Co2AgAl2 in R3m, neutral Co-on-Ag antisite, 35-atom cell, from the pure elements / BLYP (remark: doubtful: it includes the strain energy of another functional's geometry) / defect formation enthalpy ΔHf -0.1 eV
Cs2CaH4 in I4/mmm / r2SCAN+D3(BJ)-ATM / calculated largest gap near EF 3.451 eV / calculated E_LUMO − E_HOMO 3.451 eV
MoNiB2 in P21/m, (010) surface, 9.1 Å film / rVV10 / electronic DOS in a window of about ±0.2 eV centered on the Fermi energy 0.393 states/eV per atom
Zr5RuFe4 in P4/mmm, (110)-oriented surface, 6.7 Å film / r²SCAN / magnetization M 0.5 Bohr magnetons per atom